- HfInAgS3 [Cmcm, No. 63]: DFT-PBEsol harmonic mean of the directional hole effective masses 0.398 m0, Hill-averaged shear modulus GH 25.18 GPa, VRH Young's modulus 65.52 GPa, isotropic Poisson ratio (VRH) 0.301, aggregate compressional wave velocity VP 3.791 km s⁻¹